DFT results

Q: What does DFT (PBE) give for TiAl$_{2}$ (Cmmm) (+2.25% uniaxial strain along [001], other dimensions held) (remark: without LO-TO splitting)?
A: The highest-frequency Γ mode without LO–TO splitting is 335 cm-1.

Q: What does DFT-LDA give for TiSi (Cmmm) (+0.8% uniaxial strain along [001]) (remark: without LO-TO splitting)?
A: The highest-frequency Γ mode without LO–TO splitting is 364 cm-1.